clean Si(111)-2×2 with adatoms, reaction AsH3(g) → AsH2* + H* (dissociative adsorption; AsH2 goes to the Si adatom and H to the Si rest atom) at an adatom and the nearest rest atom (bare Si and bare Si), 1.54 nm² cell | HSE06-D3(BJ)//r²SCAN+rVV10 (remark: not checked against measurements) | reactant adsorption energy (negative if bound) -0.47 eV | energy of reaction, from isolated reactants to product -2.29 eV